Computed values

| Compound | Space group | Case | Method | Defect formation energy at mid-gap [eV] |
|---|---|---|---|---|
| Sr3MgPtO6 | R-3c | Mg on Pt's site, in the growth that favours it most | r2SCAN with HSE06 band edges | 0.00 |